HSEsol gives Pb2CdBr6 (P-31m) a calculated band gap of 3.55 eV.